DFT results

The etch step (*Ge)2(*GeH)Ge(CH3) + HCl(g) → (*Ge)2GeCl(CH3) + *GeH2 (HCl breaking the Ge-Ge dimer bond) on Ge(100)-(2×1):H with one H per dimer atom (1.28 nm² cell) was studied in HSE06-D3(BJ)//r²SCAN+rVV10 (remark: its k-points omit Γ, so the gap may be too wide), where its calculated gap of the thin slab with its surface states (before the step) equals 1.74 eV, its highest occupied level of the slab (before the step, relative to vacuum) equals -4.97 eV, its lowest unoccupied level of the slab (before the step, relative to vacuum) equals -3.22 eV, its calculated gap of the thin slab with its surface states (at the transition state) equals 1.73 eV and its calculated gap of the thin slab with its surface states (with the products adsorbed) equals 1.86 eV.
The reaction O-W(NtBu)2(NMe2)* + H2S → O-W(NtBu)2(SH)* + HNMe2 (co-reactant's ligand exchange; following O-H* + W(NtBu)2(NMe2)2 → O-W(NtBu)2(NMe2)* + HNMe2; the grafted W is bonded to one O of the surface) on α-cristobalite SiO2(101) with 4.9 single silanols per nm² (1.63 nm² cell) was studied in HSE06-D3(BJ)//r²SCAN+rVV10, where its calculated gap of the thin slab with its surface states (before the step) equals 5.08 eV, its highest occupied level of the slab (before the step, relative to vacuum) equals -6.15 eV, its lowest unoccupied level of the slab (before the step, relative to vacuum) equals -1.07 eV, its calculated gap of the thin slab with its surface states (at the transition state) equals 3.98 eV, its calculated gap of the thin slab with its surface states (after the step, with any gaseous product gone) equals 4.75 eV and its highest occupied level of the slab (after the step, with any gaseous product gone, relative to vacuum) equals -6.80 eV.
Within r²SCAN+rVV10, the etch step (*C)SiF3 + HF(g) + H2O(g) → *CH + H2O(g) + SiF4(g) (HF breaking the last Si-C back bond, with H2O as the proton's relay; once the site has reacted with 2 HF) on 4H-SiC(0001) with a monolayer of H (one on each outermost Si atom) (0.98 nm² cell) (remark: on the hexagonally stacked one of this polytype's two terraces) is found to have a calculated gap of the thin slab with its surface states (before the step) of 2.81 eV.
Within HSE06-D3(BJ)//r²SCAN+rVV10, the reaction N-Ta(NH2)2(NMe2)2* + NH3 → N-Ta(NH2)3(NMe2)* + HNMe2 (co-reactant's ligand exchange; following N-H* + Ta(NMe2)5 → N-Ta(NMe2)4* + HNMe2 and then N-Ta(NMe2)4* + NH3 → N-Ta(NH2)(NMe2)3* + HNMe2 and then N-Ta(NH2)(NMe2)3* + NH3 → N-Ta(NH2)2(NMe2)2* + HNMe2; the grafted Ta is bonded to one NH of the surface) on (0001)-oriented beta-Si3N4 with surface concentrations of 6.0 NH2/nm2 and 6.0 NH/nm2 (1.50 nm² cell) is found to have a calculated gap of the thin slab with its surface states (before the step) of 4.14 eV, a highest occupied level of the slab (before the step, relative to vacuum) of -4.94 eV, a lowest unoccupied level of the slab (before the step, relative to vacuum) of -0.80 eV, a calculated gap of the thin slab with its surface states (at the transition state) of 4.13 eV, a calculated gap of the thin slab with its surface states (after the step, with any gaseous product gone) of 4.03 eV and a highest occupied level of the slab (after the step, with any gaseous product gone, relative to vacuum) of -4.89 eV.
The reaction O-H* + BCl3 → O-BCl2* + HCl (first ligand exchange) on hydroxylated m-HfO2(001) with 7.6 bridging OH per nm² (1.06 nm² cell) was studied in HSE06-D3(BJ)//r²SCAN+rVV10, where its calculated gap of the thin slab with its surface states (before the step) equals 5.94 eV, its highest occupied level of the slab (before the step, relative to vacuum) equals -7.85 eV, its lowest unoccupied level of the slab (before the step, relative to vacuum) equals -1.92 eV, its calculated gap of the thin slab with its surface states (after the step, with any gaseous product gone) equals 5.45 eV, its highest occupied level of the slab (after the step, with any gaseous product gone, relative to vacuum) equals -8.13 eV and its lowest unoccupied level of the slab (after the step, with any gaseous product gone, relative to vacuum) equals -2.69 eV.
The reaction O-H* + Ti(NMe2)4 → O-Ti(NMe2)3* + HNMe2 (first ligand exchange) on hydroxylated monoclinic ZrO2(001), with 7.5 bridging OH per nm² (1.07 nm² cell) was studied in r²SCAN+rVV10, where its calculated gap of the thin slab with its surface states (before the step) equals 4.40 eV and its calculated gap of the thin slab with its surface states (after the step, with any gaseous product gone) equals 2.68 eV.
Within HSE06-D3(BJ)//r²SCAN+rVV10, the etch step (*Si)(*SiH)2Si• + SF4(g) → (*Si)(*SiH)2SiF + SF3(g) (the dangling bond taking F from SF4) on H-covered Si(110) with one adatom bound to each topmost Si (1.25 nm² cell) (remark: its k-points omit Γ, so the gap may be too wide) is found to have a calculated gap of the thin slab with its surface states (before the step) of 1.57 eV, a highest occupied level of the slab (before the step, relative to vacuum) of -5.28 eV, a lowest unoccupied level of the slab (before the step, relative to vacuum) of -3.71 eV and a calculated gap of the thin slab with its surface states (at the transition state) of 1.58 eV.
Within HSE06-D3(BJ)//r²SCAN+rVV10, the etch step (*Ge)2(*SiCl)GeCl → the surface without it + GeCl2(g) (GeCl2 leaving, with its neighbour's Cl; once the site has reacted with 1 Cl2) on bare p(2×2)-reconstructed Si0.5Ge0.5(100) with buckled dimers (1.22 nm² cell) (remark: for the first to leave a perfect terrace; its k-points omit Γ, so the gap may be too wide; one random arrangement of the alloy) is found to have a calculated gap of the thin slab with its surface states (after the step, with any gaseous product gone) of 0.62 eV, a highest occupied level of the slab (after the step, with any gaseous product gone, relative to vacuum) of -5.05 eV and a lowest unoccupied level of the slab (after the step, with any gaseous product gone, relative to vacuum) of -4.44 eV.